Simulation summary

Calculations on Mn on Mo's site in Mo3Si [Pm-3n] (rich limits set by the pure elements or spontaneous vacancies, ignoring other compounds) with r2SCAN meta-GGA (remark: not checked against measurements) yield a dissolution energy of Mn from bulk Mn (Mo-rich) of 0.59 eV and a dissolution energy of Mn from bulk Mn (Si-rich) of 0.15 eV.
Calculations on the gas-phase dissociative ionization e⁻ + Sn(dmae)2 → Sn(dmae) + dmae⁺ (rearranged) + 2 e⁻ (dmae: 2-dimethylaminoethoxo) with PBE0-D3(BJ)//ωB97X-D3(BJ) (remark: not checked against measurements) yield a 0 K thermochemical threshold energy of 8.63 eV.
With HSE06 hybrid DFT, we obtain for Ge on Si's site near the interface of SiO2 on Si0.5Ge0.5(001) strained to Si (1.2 Å into the amorphous SiO2 from interface 1, at a site bonded to 4 O, Fermi level at the VBM of Si0.5Ge0.5, against Ge and Si) (remark: one site in one model; not checked against measurements) an E_form(q = 0) of 3.68 eV.
With DD-r2SCAN, we obtain for the Hf_Si–C_Si complex in beta-silicon nitride (M_tot = 1 μ_B at q = -1, M_tot = 0 μ_B at q = -2) (remark: it has rearranged away from the named sites; the carrier changes its orbital on the way; one vibration describes it poorly; such barriers missed their lab check, and real ones can be far lower) a classical electron capture barrier at charge -1 from the configuration coordinate diagram of 0.31 eV, an Eb (Marcus), electron capture, q = -1 of 0.00 eV and a nonradiative hole capture barrier in the Marcus approximation, charge state -2 before capture of 0.39 eV.